DFT results

Q: What does r2SCAN+rVV10 give for TaSCl₂ in No. 12?
A: The ΔH_f is -1.3 eV atom⁻¹.

Q: What does DFT-r2SCAN give for LiYS₂ in No. 164?
A: The ΔH_f is -2.1 eV atom⁻¹.

Q: What does DFT-PBE give for KCeNi₂Sb₂ in No. 164?
A: The ΔH_f is -0.5 eV atom⁻¹.

Q: What does DFT-r2SCAN give for LiTlHfTe₃ in No. 63?
A: The ΔH_f is -0.9 eV atom⁻¹.

Q: What does r2SCAN+rVV10 give for BiSeBr in No. 62?
A: The ΔH_f is -0.6 eV atom⁻¹.

Task: estimate the DFT-r2SCAN result for KIrO₃ in No. 63.
Answer: ΔH_f -1.2 eV atom⁻¹

Task: estimate the DFT-r2SCAN result for MoPN in P3m1.
Answer: ΔH_f -0.6 eV atom⁻¹

Task: estimate the DFT-r2SCAN result for GdCoOsH6 in R3m.
Answer: ΔH_f -0.3 eV atom⁻¹

Task: estimate the r2SCAN+rVV10 result for La₄Th in No. 139.
Answer: ΔH_f 0.0 eV atom⁻¹

Task: estimate the DFT-r2SCAN result for Mg₂PdO₄ in No. 74.
Answer: ΔH_f -1.9 eV atom⁻¹

Task: estimate the DFT-r2SCAN result for TaRh2Zn in Fm-3m.
Answer: ΔH_f -0.6 eV atom⁻¹

Q: What does DFT-r2SCAN give for Nb₆Cu₄Ga₃ in No. 19?
A: The ΔH_f is -0.2 eV atom⁻¹.